Ir4Rh4Zn4Al3Ga (P-42m, tetragonal) | PET-OMAD-S (machine-learned potential) | lowest optical phonon at the zone centre (negative if imaginary) 93.03 cm⁻¹
TaCu3 (P-6m2, hexagonal) | HSE06 hybrid DFT | lowest optical phonon at the zone centre (negative if imaginary) 64.43 cm⁻¹
NiIn4 (Im-3m) | optB88-vdW | lowest optical phonon at the zone centre (negative if imaginary) -36.55 cm⁻¹
Co3Zn2Sn (P-3m1, trigonal) | PET-OMat-S (machine-learned potential) | lowest optical phonon at the zone centre (negative if imaginary) 126.6 cm⁻¹